Computed values

formula; space group; case; functional; result
LuRuB₂; Pnma, No. 62; structure optimized with r2SCAN, axes chosen so that c > a > b; r²SCAN + spin-orbit coupling; "ρλ along the a axis at constant λ 25.1 ×10⁻¹⁶ Ω m²; resistivity–mean free path product for transport along b, constant-λ approximation 22.0 ×10⁻¹⁶ Ω m²; ρ₀λ product along c (constant mean free path approximation) 25.5 ×10⁻¹⁶ Ω m²; ρλ product (constant mean free path, from the direction-averaged conductivity) 24.1 ×10⁻¹⁶ Ω m²"
CoGa₃; P4₂/mnm, No. 136; r2SCAN-relaxed structure; LAK; "ρλ along the a axis at constant λ 35.8 ×10⁻¹⁶ Ω m²; ρ₀λ product along c (constant mean free path approximation) 31.8 ×10⁻¹⁶ Ω m²; ρλ product (constant mean free path, from the direction-averaged conductivity) 34.4 ×10⁻¹⁶ Ω m²"
LiNi₂Si; Fm3̄m, No. 225; r2SCAN-relaxed structure; DFT-HSE06; ρ₀λ product (constant mean free path approximation) 6.35 ×10⁻¹⁶ Ω m²
Ta3Be2; P4/mbm; r2SCAN structure; DFT-PBEsol; "ρλ along the a axis at constant λ 11.4 ×10⁻¹⁶ Ω m²; ρ₀λ product along c (constant mean free path approximation) 6.99 ×10⁻¹⁶ Ω m²; ρλ product (constant mean free path, from the direction-averaged conductivity) 9.40 ×10⁻¹⁶ Ω m²"